Simulation summary

With PBEsol ΔSCF on r2SCAN geometries, we obtain for a Ti atom (bonded to 4 N at 1.98 to 2.17 Å and 2 O at 2.15 to 2.22 Å; 3.2 Å from the defect's centre; in the electrode's outer plane) at Al on N's site (2.1 Å into the amorphous Al2O3 from the electrode's outer plane) in a stack of metal-insulator-metal stack (amorphous Al₂O₃, TiN(001) electrodes, O excess of 5.2 atoms/nm²) (remark: atoms' shifts narrowly missed their lab check; one small model of the interface; the stack has a lower, rebuilt form; includes a wider rearrangement of the stack; atoms move off their sites) an E_B(Ti 2p, with defect) − E_B(Ti 2p, same atom without defect) of -0.46 eV, a Ti 2p chemical shift due to initial-state effects, relative to the same atom in the defect-free system of -0.28 eV and a final-state contribution to the Ti 2p core-level shift relative to the same atom without the defect of -0.18 eV.

With r2SCAN+rVV10, we obtain for initially bare Ag(111), after adsorbing 1.2 O per nm² (0.86 nm² cell) a broken backbonds per supercell of 0.

With rev-vdW-DF2, we obtain for the band of the rock of CH3 bonded to Si (mixed with the antisymmetric Si-C stretch of CH3 bonded to Si; the 3rd highest in wavenumber of 3 such; 2 modes per cell) at the reacting site before the step O-SiMe3* + Sn(NMe2)4 → O-Sn(NMe2)3* + SiMe3(NMe2) (earlier: SiMe3(NMe2) binds at O-H and loses NMe2 as HNMe2) on α-cristobalite SiO₂(101) surface with 4.9 single silanol groups per nm² (cell area 1.6 nm²) (remark: such values missed their lab check in r2SCAN+rVV10) an intensity-weighted mean harmonic frequency of 670 cm-1.

With TASK on r2SCAN geometries, we obtain for 4H-SiC (P63mc) with V on 2.78% of the Si sites (1.3×10²¹ cm⁻³) (periodic array of neutral dopants, site beside 4 C (quasi-cubic), at the undoped r2SCAN lattice, site symmetry m, no spin-orbit coupling) (remark: not checked against measurements; another form is close in energy, and other methods may prefer it; the conduction band edge is ill-defined) a lowest majority-spin CBM sublevel shift (doped minus undoped) of -0.461 eV, a majority-spin spectral weight of the lowest CBM sublevel of 21 %, a majority-spin energy shift due to doping of the second-lowest-lying level of the split conduction band bottom of 0.010 eV, a SW of the second-lowest conduction-band-edge sublevel, majority spin of 58 %, a shift upon doping of the third-lowest split CB-edge level, spin-majority of 0.327 eV and a spectral weight of the third-lowest level into which the conduction band edge splits, majority spin of 8 %.

With ωB97M-V/SMD//B3LYP-D4, we obtain for the first transition state in the aqueous cleavage of the B-O bond of B(OH)2-OSi(OH)3 (a cluster model of borosilicate glass) by HF2⁻ (1 further explicit water, etchant at 1 mol/L, associative path; at this point: B-F forms and H transfer) a Wiberg bond order (WBO) of the boron–oxygen bond to the leaving group of 0.89, a partial charge on the central B from IAO population analysis of 0.94 e, an intrinsic atomic orbital (IAO) charge of the departing oxygen of -0.89 e and a Wiberg bond index of the forming B–F bond of 0.27.

With RPBE, we obtain for a Siᵢ center in tetragonal tungsten silicide (I4/mmm, no. 139) (remark: the same calculation in r2SCAN missed its lab check on diffusion in compounds) an activation energy for migration within the ab plane of 0.37 eV and an E_m along c of 2.07 eV.

Calculations on a Moᵢ center in cubic ordered AlSb₀.₁₂₅As₀.₈₇₅ (F-43m, no. 216) (atomically ordered alloy) with HSE06 (remark: a lower state may be missing; less sure for a partly filled d or f shell; this method missed its lab check) yield a (+/0) donor level above the valence band of 0.93 eV and a (+/0) donor level below the conduction band of 0.73 eV.

With r2SCAN, we obtain for an O atom (bonded to 3 Ga; 2.86 Å from the defect) at interstitial H (charge +1; as a hydroxyl; nearest metals Ga at 2.5 Å, Ga at 2.5 Å, In at 2.8 Å, In at 2.8 Å and Ga at 3.2 Å) in amorphous InGaZnO₄ (remark: such values missed their lab check; a learned potential made the glass; includes a lasting rearrangement of the glass) an oxygen-17 quadrupolar coupling C_Q of 5.03 MHz and an EFG asymmetry parameter η of 0.14.

Calculations on ZrO₂:Ce (Pca2₁, Ce on 6.25% of cation sites) (Zr₃₀Ce₂O₆₄ SQS (one configuration), (001) film strained biaxially by +2%, collective polarization reversal, anions crossing the cation planes, Pbcm-mediated) with PBEsol (remark: not checked against measurements) yield a transition-state energy for polarization switching, relative to the initial polar state of 140.9 meV per formula unit, an energy offset of the reversed-polarization state from the starting state, without dopant migration of -0.1 meV per formula unit and a c-axis spontaneous polarization, half the polarization change on switching of 71.3 μC/cm2.

Calculations on the gas-phase protolysis RuCp2 + CH3SH → Ru(CH3S)Cp + CpH with transition-state theory with Eckart tunneling on PBE0-D3(BJ)//ωB97X-D3(BJ) (remark: the same calculation in ωB97M-V missed its lab check on rates; part of the path wasn't followed, so the barrier may be higher) yield a log10 k at 100 °C (high-pressure limit, k in cm³ molecule⁻¹ s⁻¹) of -36.5, a log10 k at 200 °C (high-pressure limit, k in cm³ molecule⁻¹ s⁻¹) of -30.6, a log10 k at 300 °C (high-pressure limit, k in cm³ molecule⁻¹ s⁻¹) of -27.2 and a log10 k at 400 °C (high-pressure limit, k in cm³ molecule⁻¹ s⁻¹) of -25.1.

Calculations on a vacuum-separated ZrO₂ (112) slab containing 8 cation planes and constructed from the tetragonal structure (space group P42/nmc) (orientation given for a 3.6 × 3.6 × 5.2 Å bulk cell, each surface carrying 2 adsorbed H₂O per 37 Å²) with one-shot HSE06 on r2SCAN+rVV10 orbitals and geometries (remark: the same calculation in r2SCAN+rVV10 missed its lab check; the bare film is only metastable; it may have no barrier to the lower form; only metastable) yield an E_ads per H₂O on the clean slab (negative if exothermic) of -1.660 eV.

With HSE06, we obtain for O interstitial in amorphous In-Zn-O (In:Zn = 1:2) (at a site where it rests at charge 0 as a peroxide ion, with O bonded to Zn at 1.97 Å, Zn at 2.08 Å, and O bonded to In at 2.13 Å, In at 2.23 Å, Zn at 2.42 Å) (remark: a learned potential made the glass; not checked against measurements, and a related check on crystals missed; a single hole may be bound too weakly; one site in one model; includes a lasting rearrangement of the glass) a (−/2−) double acceptor level below the conduction band of 0.93 eV and a (−/2−) double acceptor level above the valence band of 1.13 eV.

With ωB97M-V/C-PCM//B3LYP-D4, we obtain for the aqueous cleavage of the Si-O bond of SiF-O at a corner of the cube Si8O12, whose other corners bear H (a cluster model of SiO2) by HF (3 extra explicit H2O, [etchant] = 1 M, associative pathway) (remark: this method missed its lab check) a complexation free energy at 25 °C (reactant complex minus separated reactants) of 35.6 kJ mol⁻¹, a free energy of activation from the separated reactants to the first transition state at 25 °C (Si–F bond formation with 2 hydrogen transfers) of 77.7 kJ mol⁻¹, a relative free energy ΔG of the adduct IM1 at 25 °C (separated reactants taken as zero) of 57.1 kJ mol⁻¹, a G_rel of the 2nd TS (H transfer, 25 °C, reference: reactants at infinite separation) of 56.5 kJ mol⁻¹, a G(INT2, adduct) − G(separated reactants) at 25 °C of 54.5 kJ mol⁻¹ and a G(TS3, Si-O breaking) − ΣG(isolated reactants) at 25 °C of 55.7 kJ mol⁻¹.

With r2SCAN, we obtain for an Ir_Ga center in monoclinic ordered Ga₀.₁₂₅Al₀.₈₇₅N (Cm, no. 8) (atomically ordered alloy) (remark: the spin is unsure) a μ_Ir in the PAW sphere at defect charge state q = +1 of 0.55 μB, a μ_Ir in the PAW sphere at defect charge state q = 0 of 1.15 μB, a μ_Ir in the PAW sphere at defect charge state q = -1 of 1.76 μB, a μ_Ir in the PAW sphere at defect charge state q = -2 of 1.20 μB and a μ_Ir in the PAW sphere at defect charge state q = -3 of 0.66 μB.

With r2SCAN, we obtain for a single Ge vacancy in the near-interface region of GeO₂ on (001)-oriented Ge (0.9 Å into the Ge from interface 1, at a site bonded to 2 Ge + 2 O) (remark: one site in one model; a metastable level in HSE06; includes a wider rearrangement of the stack; the carrier is trapped on other atoms nearby; not converged with the cell's size; the same calculation in HSE06 missed its lab check) an ε(-1/-2) − E_VBM, Ge of 0.11 eV.

Calculations on anatase-phase TiO₂ (space group I41/amd) with 6.25% of the Ti atoms replaced by W (1.8×10²¹ cm⁻³) (neutral dopants in a periodic supercell, undoped r2SCAN lattice parameters, without SOC) with r2SCAN (remark: the same calculation in HSE06 missed its lab check; the band is ill-defined at some k-points) yield an electron Drude effective mass of 1.49 m_e and a ħω_p of 1.84 eV.

Calculations on an O atom (bonded to 2 In, 1 Ga and 1 Zn; 3.39 Å from the defect) at an O vacancy (charge +2; the missing O was bonded to 3 In and 1 Zn; nearest metals In at 2.3 Å, In at 2.3 Å, In at 2.4 Å, Zn at 2.8 Å and Zn at 3.3 Å) in amorphous oxide with a metal composition of In:Ga:Zn = 2:1:3 with r2SCAN (remark: such values missed their lab check; a learned potential made the glass) yield an oxygen-17 quadrupolar coupling C_Q of -1.21 MHz and an EFG asymmetry parameter η of 0.26.

With r2SCAN, we obtain for an O atom (bonded to 1 In and 3 Zn; to 1 In and 2 Zn without the defect; 3.88 Å from the defect) at interstitial H (charge -1; as a hydroxyl; nearest metals Zn at 2.3 Å, In at 2.5 Å, Zn at 2.5 Å, Zn at 2.7 Å and In at 3.0 Å) in amorphous indium-zinc oxide (1:1 In:Zn) (remark: not checked against measurements; a learned potential made the glass; it may ionize in a larger cell; metals trap two of the electrons, and in HSE06 such forms are almost never as stable as charge +1; includes a lasting rearrangement of the glass; without the cell's charged background, about 0.2 eV higher per unit of positive charge; with the core hole its sign may differ) a ΔE_B(O 1s, initial state) with respect to the pristine-film O average of -0.26 eV and an O 1s binding energy shift in the initial-state approximation, relative to the same atom without the defect of 0.10 eV.

Calculations on a shorted capacitor of polar (Pca21) ZrO2 (001) between W(110) electrodes (8 cation planes thick, bcc W strained to fit the film, abrupt single-domain model, polarization counted from cubic fluorite, with 1/2 N added for each outermost cation at its top interface, polarized away from the top interface) with r2SCAN+rVV10 (remark: not checked against measurements) yield a change in electron barrier height at the top interface relative to the stoichiometric interface of -0.10 eV.

With PBE0-D3(BJ)//ωB97X-D3(BJ), we obtain for the gas-phase dissociative electron attachment e⁻ + GeMe3(NiPr2) → GeMe3 + NiPr2⁻ (remark: not checked against measurements) a thermochemical threshold at 0 K of 2.32 eV.

Calculations on oxygen vacancy near the a-HfO₂/a-SiO₂ interface (5.5 Å deep in a-SiO₂, measured from interface 1) with TASK (remark: one site in one model; the same calculation in HSE06 missed its lab check) yield a (+2/0) charge transition level above the VBM of amorphous HfO₂ of 0.97 eV.

Calculations on a Niᵢ center in zinc blende ZnS (F-43m, no. 216) (dopant-favourable growth limit, μ_Ni − μ_Ni(elemental) = 0 eV) with r2SCAN with HSE06 band edges (remark: a lower state may be missing; not checked against measurements) yield a formation energy in the +2 charge state with the Fermi level at the valence band maximum of -0.13 eV, a formation energy in the +1 charge state with the Fermi level at the valence band maximum of 0.47 eV, a formation energy in the 0 charge state with the Fermi level at the valence band maximum of 2.15 eV and a formation energy (E_F = E_g/2) of 2.15 eV.

With r2SCAN, we obtain for a N_S center in cubic ordered ZnSe₀.₂₅S₀.₇₅ (P-43m, no. 215) (atomically ordered alloy) a N_unpaired (q = 0) of 1, a N_unpaired (q = -1) of 0.0 and a μ_N in the PAW sphere at defect charge state q = 0 of 0.23 μB.

Calculations on dissociative electron attachment to gas-phase BH₂(NiPr₂) yielding BH(NiPr₂)⁻ + H with B2GP-PLYP-D3(BJ)//ωB97X-D3(BJ) (remark: not checked against measurements) yield a thermochemical threshold at 0 K of 4.56 eV.